Within vdW-DF-cx, Cu substituting for Ni in tetragonal MnPd6Ni [P4/mmm] (substituted fraction x = 1/4) is found to have a DOS within ~0.4 eV of E_F of 1.249 states/eV per atom, a spin polarisation of the electronic states near the Fermi level of -16.06 % and a maximum local spin moment of 3.856 μ_B. Within PBEsol, Lu substituting for In (site 1 of 3) in Pt3In2 [P63/mmc] (1 in 16) is found to have a DOS within ~0.4 eV of E_F of 0.217 states/eV per atom.